First-principles data

Formula & System & Method & Remark & ΔE‡ relative to the separated reactants [eV] & Reaction barrier from the adsorbed state [eV] & Transition-state energy difference between the inhibited and uninhibited surfaces (inhibited − uninhibited, each at its best site) [eV] \\
\hline
amorphous HfO2 with 6.7 OH/nm² & reaction O-H* + Hf(NMe2)4 → O-Hf(NMe2)3* + HNMe2 (Hf(NMe2)4 = tetrakis(dimethylamido)hafnium) at a full inhibitor layer of 1-hexyne (bound by BuCCH + OH* → C6H9* + H2O; 5.0 per nm²), less one molecule per cell,, 1.19 nm² cell & HSE06-D3(BJ)//r2SCAN+rVV10 & not checked against measurements; a surface atom is drawn up, over an unknown barrier; an unconfirmed saddle; one patch of a glass that a learned potential made & 0.93 & 1.76 & 2.98 \\